Task: estimate the r²SCAN ΔSCF on r²SCAN+rVV10 geometries result for a Mo atom (in C6H18MoN3; bonded to 3 N, and to 3 O of the surface) of reacted Mo(NMe2)4 (split into C6H18MoN3 (on O) and C2H6N (on Si)) on dehydrated a-SiO2 (strained, exposed Si sites, 1.4 free OH nm⁻²) (θ = 0.69 nm⁻²) (remark: not checked against measurements; one small patch, and a learned potential made the glass; the surface is metastable, as it has a lower form; other products may be lower; less sure for a transition metal in a compound).
Answer: core-level Mo 3d5/2 binding-energy shift (relative to Mo bonded to 4 N in gaseous Mo(NMe2)4) 0.68 eV, initial-state part of the Mo 3d5/2 shift (relative to Mo bonded to 4 N in gaseous Mo(NMe2)4) 1.53 eV and final-state (screening) part of the Mo 3d5/2 shift (relative to Mo bonded to 4 N in gaseous Mo(NMe2)4) -0.85 eV